Within r²SCAN, hafnium zirconium silicide (HfZrSi₂) in P4/mmm is found to have a V/N of 19.4 Å³ per atom.
Within HSE, the (010) surface of SrAgAl2Si in Imm2 (8.8 Å film) (remark: doubtful: it includes the strain energy of another functional's geometry) is found to have a surface formation energy of 0.91 J m-2.
The (001) surface plane of Sc₃SeS₂ in Immm (film thickness 16.7 Å) was studied in r2SCAN+SOC, where its surface formation energy equals 1.29 J m-2.
A sheet of BiSeBr in P3m1 (1 layer thick) was studied in r2SCAN+D3(BJ), where its theoretical energy gap equals 1.95 eV. In the lab, bulk BiSeBr (Pnma) shows an optical gap of 1.54 eV (light polarised E perpendicular to c).
Within r²SCAN, the (110) surface plane of calcium indium bromide (CaInBr₃) in Cmcm (film thickness 8.0 Å) is found to have a surface formation energy of 0.25 J m-2.
A neutral Ba interstitial in BaCaPd10 in Pmmm (24-atom cell) was studied in GGA-PBEsol, where its average DOS within approximately ±0.4 eV of the Fermi level equals 0.772 states/eV per atom.
Within HSE03, Cd substituting for Zn (site 2 of 3) in HgZn3Se2Te2 in R3m (1 in 12) is found to have a theoretical widest band gap in the vicinity of the Fermi level of 0.322 eV and a theoretical energy separation between the highest filled and lowest empty states of 0.322 eV.
copper bismuth indium selenide (Cu₂BiInSe₄) in I-42m was studied in r²SCAN, where its unit cell dimension a equals 5.996 Å and its c equals 11.66 Å.
Pt₅Se₇Te₃ in Cm was studied in r2SCAN+D3(BJ), where its unit cell dimension a equals 12.24 Å, its unit-cell parameter b equals 3.836 Å, its c equals 14.25 Å, its density ρ equals 9.683 g/cc, its mean nearest-neighbour distance equals 2.555 Å and its conventional unit-cell parameter β equals 101.6 degrees.
potassium magnesium tin telluride (K₂MgSnTe₄) in I-42m was studied in r²SCAN, where its unit cell dimension a equals 8.735 Å and its c equals 7.321 Å.
Within r²SCAN, a Mo dopant on a Pt site in Pt-Ag compound PtAg₃ in Pm-3m (with 11.1% molybdenum) is found to have a unit cell dimension a of 4.064 Å, an avg. dopant–NN distance (12 neighbors) of 2.913 Å and a ΔV_atom/V_atom of 0.910 %.
niobium molybdenum arsenide (NbMoAs₄) in P2/m was studied in DFT-LDA (remark: doubtful: it includes the strain energy of another functional's geometry), where its heat of formation equals -0.44 eV/atom.